DFT results

Q: What does r2SCAN give for CePtIn in P-62m?
A: The Pt–In nearest-neighbor distance is 2.80 Å and the Ce–Pt nearest-neighbor distance is 3.08 Å.

Q: What does r2SCAN give for LaMg5Zn2 in Immm, orthorhombic?
A: The Mg–Zn nearest-neighbor distance is 2.72 Å and the La–Zn nearest-neighbor distance is 3.25 Å.

Q: What does r2SCAN give for Sc3MgN in P21/m?
A: The Sc–N nearest-neighbor distance is 2.22 Å, the shortest Sc–Sc distance is 3.05 Å and the shortest Mg–Mg distance is 3.20 Å.

Q: What does r2SCAN give for LuAM (LuAM)?
A: The Al–O nearest-neighbor distance is 1.72 Å and the Lu–O nearest-neighbor distance is 2.16 Å.

Task: estimate the r2SCAN+rVV10 result for BaSb2 in P21/m.
Answer: shortest Sb–Sb distance 2.90 Å and Ba–Sb nearest-neighbor distance 3.54 Å

Task: estimate the r2SCAN result for Ba2Sr3Al9 in R-3m, rhombohedral.
Answer: shortest Al–Al distance 2.71 Å, Sr–Al nearest-neighbor distance 3.37 Å and Ba–Al nearest-neighbor distance 3.43 Å

Task: estimate the r2SCAN+U result for BaMgFeF7 in P21/c, monoclinic.
Answer: Fe–F nearest-neighbor distance 1.88 Å, Mg–F nearest-neighbor distance 1.90 Å and Ba–F nearest-neighbor distance 2.59 Å

Task: estimate the r2SCAN result for LaZn4Ge3 in P4/mmm, tetragonal.
Answer: shortest Ge–Ge distance 2.45 Å, Zn–Ge nearest-neighbor distance 2.56 Å and La–Zn nearest-neighbor distance 3.34 Å

Q: What does r2SCAN give for YScRh in P21/m?
A: The Sc–Rh nearest-neighbor distance is 2.60 Å and the Y–Rh nearest-neighbor distance is 2.83 Å.

Task: estimate the r2SCAN result for Ca3TaO6 in C2/m.
Answer: Ta–O nearest-neighbor distance 1.97 Å and Ca–O nearest-neighbor distance 2.28 Å

Q: What does r2SCAN give for Ta10Nb3 in P-1, triclinic?
A: The shortest Nb–Nb distance is 2.82 Å, the Ta–Nb nearest-neighbor distance is 2.84 Å and the shortest Ta–Ta distance is 2.84 Å.

Q: What does r2SCAN+rVV10 give for Rb2KSn2Cl7 in C2/m?
A: The Sn–Cl nearest-neighbor distance is 2.56 Å, the Rb–Cl nearest-neighbor distance is 3.20 Å and the K–Cl nearest-neighbor distance is 3.33 Å.